Within one-shot HSE06 on r2SCAN+rVV10 orbitals and geometries, a slab model of the orthorhombic Pca21 Hf0.5Zr0.5O2 (010) surface (free-standing, 6 cation layers) (polar axis c, Hf and Zr in alternate planes, with 4 H2O taken up on each face per 27 Å² cell) (remark: not checked against measurements) is found to have an E_form from bulk monoclinic P21/c and free molecular H2O at 0 K of -115.3 meV per cation.
a free-standing (111) film of 5 cation layers cut from cubic (Fm-3m) HfO2 (with 4 H2O taken up on each face per 44 Å² cell) was studied in PBEsol on r2SCAN+rVV10 geometries (remark: not checked against measurements; the film left that phase as it relaxed, and what it became depends on the search), where its E_form from bulk monoclinic P21/c and free molecular H2O at 0 K equals 38.0 meV per cation.